{"compound": "an O vacancy with added F near the interface of SiO2 on Si0.5Ge0.5(001) strained to Si", "system": "0.3 Å into the Si0.5Ge0.5 from interface 1", "method": "DFT-HSE06", "remark": "one site in one model; not checked against measurements", "E_b,F (positive if bound) w.r.t. interstitial F 8.4 Å into Si₀.₅Ge₀.₅ at E_F = E_V(Si₀.₅Ge₀.₅) [eV]": 1.82, "fluorine binding energy (> 0 if bound) relative to the interstitial 8.4 Å within Si₀.₅Ge₀.₅, E_F at mid-gap of Si₀.₅Ge₀.₅ [eV]": 1.80, "energy gained by moving F from an interstitial site 8.4 Å into Si₀.₅Ge₀.₅ to the bound site, E_F at the conduction-band edge of Si₀.₅Ge₀.₅ [eV]": 1.67}